Calculated properties

antipolar o-Hf0.5Zr0.5O2 (Pbca) with Ce substituted at 6.25% of the cation sites, lattice-matched to the polar phase's (001) plane under -1% biaxial strain, own minimum-energy orientation, cation disorder from a single Hf15Zr15Ce2O64 SQS by r2SCAN+rVV10 => effective coordination number of cerium 6.8, mean bond distance of Ce to its bonded neighbours 2.257 angstrom, effective coordination number of hafnium 6.9, mean bond distance of Hf to its bonded neighbours 2.132 angstrom, effective coordination number of zirconium 6.8, mean bond distance of Zr to its bonded neighbours 2.145 angstrom
polar orthorhombic (Pca21) ZrO2 with Ce on 6.25% of the cation sites, (111) film at +2% biaxial strain, one quasi-random Zr30Ce2O64 cell by r2SCAN+rVV10 => effective coordination number of cerium 6.6, mean bond distance of Ce to its bonded neighbours 2.276 angstrom, effective coordination number of zirconium 6.6, mean bond distance of Zr to its bonded neighbours 2.156 angstrom, effective coordination number of oxygen 3.3, mean bond distance of O to its bonded neighbours 2.162 angstrom